Simulation summary

According to AMSET without the carriers' screening of phonons (r²SCAN's bands fitted to HSE06's, with spin-orbit coupling), Zn2SbAs (space group Pca21) (temperature: 600, bands: hse06, carriers: holes, doping: 19) has a thermoelectric power from AMSET for 10¹⁹ holes/cm³ at 600 K of 233 μV/K, a p-type PF_max (AMSET, 600 K) of 17.1 μW/(cm K²), a (S²σ)_max for hole doping along the highest-PF axis (AMSET, T = 600 K) of 26.5 μW/(cm K²), a p-type power factor anisotropy at 600 K (AMSET, best-axis peak over worst-axis value at the same doping) of 2.2 and a maximum p-type thermoelectric figure of merit at 600 K (assumed κ_L) of 0.65.